Formula & Space group & Functional & Result \\
\hline
PbCd3Zn2Se6 & Cm & PBEsol & shear modulus (Hill average) 14.87 GPa; Young's modulus (Hill average) 40.11 GPa; Poisson's ratio (Hill average) 0.349; longitudinal speed of sound in a polycrystal 3.256 km/s; transverse speed of sound in a polycrystal 1.569 km/s; elastic Debye temperature 176.5 K \\
orthorhombic In$_2$Ga$_3$As$_5$ & No. 44 & PET-OMat-S (machine-learned potential) & shear modulus (Hill average) 31.25 GPa; Young's modulus (Hill average) 78.58 GPa; Poisson's ratio (Hill average) 0.257; Vickers hardness (empirical estimate) 4.719 GPa; longitudinal speed of sound in a polycrystal 4.295 km/s; transverse speed of sound in a polycrystal 2.455 km/s \\
hexagonal Na$_3$P & No. 194 & PBEsol & shear modulus (Hill average) 15.92 GPa; Young's modulus (Hill average) 39.82 GPa; elastic constant C11 53.18 GPa; elastic constant C12 21.31 GPa; elastic constant C13 6.73 GPa \\
BaSrSnO4 & Cmcm & rigid-ion Morse (force field) & shear modulus (Hill average) 52.14 GPa; Young's modulus (Hill average) 134.1 GPa; Poisson's ratio (Hill average) 0.286; longitudinal speed of sound in a polycrystal 5.317 km/s; transverse speed of sound in a polycrystal 2.911 km/s; elastic Debye temperature 385.8 K \\
tetragonal NbNi$_6$Cd & No. 123 & PET-OMat-S (machine-learned potential) & shear modulus (Hill average) 77.10 GPa; Young's modulus (Hill average) 201.5 GPa; elastic constant C11 246.6 GPa; elastic constant C12 140.2 GPa; elastic constant C13 138.5 GPa; elastic constant C33 238.4 GPa \\
Pb2CdSeS2 & C2/c & SevenNet-0 (machine-learned potential) & shear modulus (Hill average) 18.78 GPa; Young's modulus (Hill average) 50.13 GPa; highest zone-centre vibration of the computed cell 221.6 cm⁻¹; Poisson's ratio (Hill average) 0.335; longitudinal speed of sound in a polycrystal 3.257 km/s; transverse speed of sound in a polycrystal 1.623 km/s \\
InBNP & R3m & PBEsol & shear modulus (Hill average) 75.89 GPa; Young's modulus (Hill average) 191.9 GPa; elastic constant C11 247.7 GPa; elastic constant C12 69.00 GPa; elastic constant C13 63.91 GPa; elastic constant C33 343.4 GPa \\
rhombohedral Pb$_2$CdSnSe$_4$ & No. 166 & PBEsol & shear modulus (Hill average) 24.75 GPa; Young's modulus (Hill average) 65.05 GPa; elastic constant C11 88.74 GPa; elastic constant C12 41.22 GPa; elastic constant C13 45.84 GPa; elastic constant C33 81.18 GPa \\
tetragonal BaZnAl$_3$ & No. 119 & PET-MAD-S 1.6 (machine-learned potential) & shear modulus (Hill average) 33.36 GPa; Young's modulus (Hill average) 82.08 GPa; elastic constant C11 97.04 GPa; elastic constant C12 16.60 GPa; elastic constant C13 35.68 GPa; elastic constant C33 87.07 GPa \\
hexagonal YHfNi$_4$Ga$_2$ & No. 187 & SevenNet-l3i5 (machine-learned potential) & shear modulus (Hill average) 39.27 GPa; Young's modulus (Hill average) 107.2 GPa; elastic constant C11 197.4 GPa; elastic constant C12 123.2 GPa; elastic constant C13 98.25 GPa; elastic constant C33 162.4 GPa \\
Sr2Cu3Ge & R-3m & MACE-MPA-0 (machine-learned potential) & shear modulus (Hill average) 18.59 GPa; Young's modulus (Hill average) 48.94 GPa; elastic constant C11 81.46 GPa; elastic constant C12 28.40 GPa; elastic constant C13 33.23 GPa; elastic constant C33 53.38 GPa \\
tetragonal BaCu$_2$Si$_2$N & No. 139 & MACE-MPA-0 (machine-learned potential) & shear modulus (Hill average) 41.87 GPa; Young's modulus (Hill average) 107.1 GPa; elastic constant C11 134.7 GPa; elastic constant C12 26.46 GPa; elastic constant C13 60.40 GPa; elastic constant C33 189.4 GPa \\
orthorhombic La$_2$Y$_2$BiSb & No. 74 & PET-MAD-S 1.6 (machine-learned potential) & shear modulus (Hill average) 26.33 GPa; Young's modulus (Hill average) 67.89 GPa; highest zone-centre vibration of the computed cell 174.5 cm⁻¹; energy of mixing from LaYBi and LaYSb in the P4/nmm structure 2.100 meV/atom; Poisson's ratio (Hill average) 0.289; longitudinal speed of sound in a polycrystal 3.596 km/s \\
Mg2SnTe3 & Immm & PET-OMAD-S (machine-learned potential) & shear modulus (Hill average) 27.26 GPa; Young's modulus (Hill average) 67.97 GPa; Poisson's ratio (Hill average) 0.247; longitudinal speed of sound in a polycrystal 3.825 km/s; transverse speed of sound in a polycrystal 2.218 km/s; elastic Debye temperature 242.8 K \\
orthorhombic Mg$_2$Cl$_3$Br & No. 25 & PET-OMat-S+D3(BJ) (machine-learned potential) & shear modulus (Hill average) 7.48 GPa; Young's modulus (Hill average) 19.31 GPa; Poisson's ratio (Hill average) 0.291 \\
triclinic Na$_2$YCuI$_5$Br & No. 1 & PBEsol & shear modulus (Hill average) 5.04 GPa; Young's modulus (Hill average) 13.35 GPa; Poisson's ratio (Hill average) 0.325; longitudinal speed of sound in a polycrystal 2.136 km/s; transverse speed of sound in a polycrystal 1.087 km/s \\
tetragonal Cs$_2$RuBr$_5$Cl & No. 107 & MACE-MPA-0 (machine-learned potential) & shear modulus (Hill average) 4.97 GPa; Young's modulus (Hill average) 12.90 GPa; highest zone-centre vibration of the computed cell 256.5 cm⁻¹; Poisson's ratio (Hill average) 0.299; longitudinal speed of sound in a polycrystal 2.068 km/s; transverse speed of sound in a polycrystal 1.108 km/s \\
cubic CsNaTa$_2$O$_6$ & No. 225 & PBEsol & shear modulus (Hill average) 124.1 GPa; Young's modulus (Hill average) 308.5 GPa; elastic constant C11 422.2 GPa; elastic constant C12 88.87 GPa; elastic constant C44 101.7 GPa \\
rhombohedral Mg$_3$Sc$_2$ & No. 166 & SevenNet-l3i5 (machine-learned potential) & shear modulus (Hill average) 16.61 GPa; Young's modulus (Hill average) 44.05 GPa; elastic constant C11 67.69 GPa; elastic constant C12 33.87 GPa; elastic constant C13 23.57 GPa; elastic constant C33 82.27 GPa \\
rhombohedral NaYIn$_2$Cl$_6$ & No. 146 & SevenNet-0 (machine-learned potential) & shear modulus (Hill average) 5.96 GPa; Young's modulus (Hill average) 16.03 GPa; elastic constant C11 28.86 GPa; elastic constant C12 18.00 GPa; elastic constant C13 12.93 GPa; elastic constant C33 17.98 GPa \\
trigonal KNaAu$_2$Te$_2$ & No. 164 & MACE-MPA-0 (machine-learned potential) & shear modulus (Hill average) 10.48 GPa; Young's modulus (Hill average) 28.09 GPa; elastic constant C11 81.25 GPa; elastic constant C12 49.38 GPa; elastic constant C13 7.93 GPa; elastic constant C33 28.02 GPa \\
triclinic Ba$_4$As$_5$P$_7$ & No. 1 & PBEsol & shear modulus (Hill average) 21.26 GPa; Young's modulus (Hill average) 54.06 GPa; highest zone-centre vibration of the computed cell 447.1 cm⁻¹; energy of mixing from BaP3 and BaAs3 in the P21/c structure 18.90 meV/atom; Poisson's ratio (Hill average) 0.271; longitudinal speed of sound in a polycrystal 3.834 km/s \\
monoclinic MgV$_2$Te$_4$ & No. 12 & PBEsol & shear modulus (Hill average) 28.73 GPa; Young's modulus (Hill average) 72.68 GPa; largest spin moment on one atom 1.986 μB; Poisson's ratio (Hill average) 0.265; longitudinal speed of sound in a polycrystal 3.825 km/s; transverse speed of sound in a polycrystal 2.163 km/s \\
monoclinic CsRbLiBi & No. 11 & PBEsol & shear modulus (Hill average) 5.87 GPa; Young's modulus (Hill average) 15.14 GPa; highest zone-centre vibration of the computed cell 408.0 cm⁻¹; Poisson's ratio (Hill average) 0.290; longitudinal speed of sound in a polycrystal 2.143 km/s; transverse speed of sound in a polycrystal 1.166 km/s \\
monoclinic Pb$_6$S$_5$ & No. 12 & PET-OMAD-S (machine-learned potential) & shear modulus (Hill average) 18.24 GPa; Young's modulus (Hill average) 47.85 GPa; Poisson's ratio (Hill average) 0.312; longitudinal speed of sound in a polycrystal 2.902 km/s; transverse speed of sound in a polycrystal 1.518 km/s; elastic Debye temperature 169.0 K \\
orthorhombic SrAuSi & No. 51 & PET-OMAD-S (machine-learned potential) & shear modulus (Hill average) 28.36 GPa; Young's modulus (Hill average) 73.80 GPa; Poisson's ratio (Hill average) 0.301; longitudinal speed of sound in a polycrystal 3.695 km/s; transverse speed of sound in a polycrystal 1.971 km/s; elastic Debye temperature 228.2 K \\
trigonal Al$_2$BPAs$_2$ & No. 156 & PET-MAD-S 1.6 (machine-learned potential) & shear modulus (Hill average) 51.77 GPa; Young's modulus (Hill average) 128.5 GPa; elastic constant C11 141.4 GPa; elastic constant C12 45.27 GPa; elastic constant C13 42.74 GPa; elastic constant C33 209.6 GPa \\
monoclinic Sr$_2$N$_2$Cl & No. 15 & PET-OMAD-S (machine-learned potential) & shear modulus (Hill average) 25.96 GPa; Young's modulus (Hill average) 65.43 GPa; Poisson's ratio (Hill average) 0.260; longitudinal speed of sound in a polycrystal 4.414 km/s; transverse speed of sound in a polycrystal 2.512 km/s; elastic Debye temperature 310.1 K \\
trigonal Cs$_6$OTe$_2$ & No. 164 & optPBE-vdW & shear modulus (Hill average) 7.55 GPa; Young's modulus (Hill average) 19.24 GPa; elastic constant C11 26.83 GPa; elastic constant C12 7.97 GPa; elastic constant C13 8.73 GPa; elastic constant C33 23.35 GPa \\
orthorhombic Nb$_2$MoW & No. 40 & PET-OMat-S (machine-learned potential) & shear modulus (Hill average) 60.00 GPa; Young's modulus (Hill average) 164.6 GPa; highest zone-centre vibration of the computed cell 298.5 cm⁻¹; energy of mixing from Nb3W and Mo3W in the Pm-3n structure 2.949 meV/atom; Poisson's ratio (Hill average) 0.371; longitudinal speed of sound in a polycrystal 5.144 km/s \\
monoclinic CaAg$_2$P & No. 8 & PET-OMat-S (machine-learned potential) & shear modulus (Hill average) 13.67 GPa; Young's modulus (Hill average) 37.73 GPa; Poisson's ratio (Hill average) 0.380; longitudinal speed of sound in a polycrystal 3.681 km/s; transverse speed of sound in a polycrystal 1.618 km/s; elastic Debye temperature 191.8 K \\
hexagonal Sc$_3$Ga$_4$Si$_2$ & No. 189 & PET-MAD-S 1.6 (machine-learned potential) & shear modulus (Hill average) 34.16 GPa; Young's modulus (Hill average) 90.12 GPa; elastic constant C11 132.5 GPa; elastic constant C12 68.41 GPa; elastic constant C13 54.15 GPa; elastic constant C33 130.8 GPa \\